compound  space group  theory  result
NpAl3  Pm-3m, #221  DFT-r2SCAN  R at λ = 450 nm 55 %; R at λ = 550 nm 56 %; R at λ = 633 nm 54 %; R at λ = 650 nm 54 %
DyScO2Se  P2_1/m, #11  DFT-r2SCAN  m_e* 0.79 mₑ
RbCuUSe3  Cmcm  r2SCAN+rVV10  magnetic moment on the copper atom -0.05 μB; magnetic moment on the uranium atom 2.01 μB
Rb2Li2ZrTe4  C222  r2SCAN+rVV10  volume per atom 35.1 Å³ per atom